First-principles data

Formula, Case, Theory, Remark, "Transition-state level on the energy profile, with the gas-phase reactant as zero [eV]"
the reaction MoCl5* → MoCl4* + Cl* on Mo(110) precovered with 10.7 O per nm², 1.12 nm² cell, optB88-vdW//rev-vdW-DF2, "the same calculation in rev-vdW-DF2 missed its lab check on clean surfaces' barriers; the layer has a lower arrangement that the search missed; the layer rearranges into a higher form than its reference, and a lower one may exist; further bonds break past the saddle", -2.11
reaction H2* → 2 H* on Al-terminated θ-CuAl2(001) precovered with 9.6 Cl per nm², surface cell area 1.46 nm², RPBE//rev-vdW-DF2, the layer has a lower arrangement that the search missed; the saddle has no imaginary mode on a rigid slab; the surface itself rearranges; may include a further rebuilding of the surface; DFT didn't follow the whole path, 1.20
reaction Ru(C2H5)Cp(CO)2* → Ru(C2H4)Cp(CO)2* + H* on Ru(0001) precovered with 10.1 O per nm², surface cell area 1.59 nm², RPBE//rev-vdW-DF2, any barrier to entering the layer is left out; the top lies below the separated reactants or products, 0.87
reaction Al(CH3CH(CH2)CH3)2(CH3O)* → Al(CH3CH(CH2)CH3)(CH3O)* + CH3CH(CH2)CH3* on Al-terminated Al3Ta(110), -, RPBE//rev-vdW-DF2, the path may not begin at the reactant's pose, -0.58
C₂H₄* → CH₂CH* + H* on Ir(111) precovered with 3.9 CH₃C/nm², surface cell area 1.03 nm², rev-vdW-DF2, this method missed its lab check on clean surfaces' barriers; any barrier to entering the layer is left out, -0.67
reaction Rh(cod)(Cp)* → Rh(Cp)* + cod* on Rh(211), "cod: 1,5-cyclooctadiene", RPBE//rev-vdW-DF2, DFT didn't follow the whole path, 0.39
elementary step SiClF₃* → SiF₃* + Cl* on the Si-terminated (011) surface of MnP-type RhSi (axes b < a < c), -, RPBE//rev-vdW-DF2, -, 1.16
SiHCl₃* → SiHCl₂* + Cl* on Ni(111), -, RPBE//rev-vdW-DF2, it probably has a faster way to split; the saddle is mainly another motion than the bond's breaking, 1.14